First-principles data

Ag2CdGeSe3Te (Cm, no. 8), +1.6% (010) biaxial strain, out-of-plane dimension fixed
functional: r2SCAN
average nearest-neighbor distance: 2.538 angstrom
shortest Te–neighbor distance in the first coordination shell: 2.622 angstrom
longest Te–X distance (X = first-shell neighbor): 2.875 angstrom